Simulation summary

We ran r2SCAN on a Ga atom (bonded to 5 O; 2.27 Å from the defect) at interstitial H (charge -1; as a hydroxyl; nearest metals Ga at 2.3 Å, Ga at 2.4 Å, Ga at 2.6 Å, Ga at 2.7 Å and Ga at 2.8 Å) in amorphous 1:4:1 indium-gallium-zinc oxide (remark: not checked against measurements; a learned potential made the glass; metals trap two of the electrons, and in HSE06 such forms are almost never as stable as charge +1; includes a lasting rearrangement of the glass; without the cell's charged background, about 0.2 eV higher per unit of positive charge; with the core hole its sign may differ) and found that its Ga 1s XPS binding energy shift (initial-state approximation) referenced to the mean of all Ga sites in the defect-free film is -0.08 eV and its defect-induced initial-state shift in the Ga 1s binding energy of the same atom is 0.05 eV.
When one Sn atom on free-standing monolayer 1H-WS2 with a vacancy of one W and all its six S neighbours is calculated with rev-vdW-DF2 on r2SCAN+rVV10 geometries (remark: the same calculation in r2SCAN+rVV10 missed its lab check; the empty opening is metastable), the E_b at the lowest-energy site, relative to the free atom (positive = bound) is 7.63 eV and the energy of the lowest-energy site referenced to the adatom on the pristine sheet is -6.59 eV.